{"compound": "orthorhombic TiNb2V2O6", "space_group": "Cmcm, no. 63", "method": "r²SCAN+U", "ρ [g/cm³]": 6.04, "formation energy with respect to competing phases [meV/atom]": 66}
{"compound": "LiAgV2Te3", "space_group": "P63mc", "method": "r2SCAN", "ρ [g/cm³]": 6.15, "formation energy with respect to competing phases [meV/atom]": 66, "cohesive energy (E_coh) [eV/atom]": 3.52}
{"compound": "orthorhombic MgInAlS4", "space_group": "Imma, no. 74", "method": "r²SCAN+rVV10", "ρ [g/cm³]": 3.45, "formation energy with respect to competing phases [meV/atom]": 24, "cohesive energy (E_coh) [eV/atom]": 4.14}
{"compound": "trigonal Na2TiCl6", "space_group": "P-3m1, no. 164", "method": "r²SCAN+U+rVV10", "ρ [g/cm³]": 2.38, "formation energy with respect to competing phases [meV/atom]": 35}
{"compound": "Mo2SiO8", "space_group": "C2", "method": "vdW-DF3-opt2", "ρ [g/cm³]": 3.94, "formation energy with respect to competing phases [meV/atom]": 88}
{"compound": "3R-YCuO2", "method": "r2SCAN", "ρ [g/cm³]": 5.00, "formation energy with respect to competing phases [meV/atom]": 21, "cohesive energy (E_coh) [eV/atom]": 6.02}
{"compound": "tetragonal InNbO2F", "space_group": "P4/mmm, no. 123", "method": "r2SCAN", "ρ [g/cm³]": 6.10, "formation energy with respect to competing phases [meV/atom]": 303, "cohesive energy (E_coh) [eV/atom]": 5.25, "DOS at the Fermi level [per eV per atom]": 0.14}
{"compound": "rhombohedral Nb6C5O2", "space_group": "R-3m, no. 166", "method": "r2SCAN", "ρ [g/cm³]": 7.19, "cohesive energy (E_coh) [eV/atom]": 7.42, "DOS at the Fermi level [per eV per atom]": 0.265}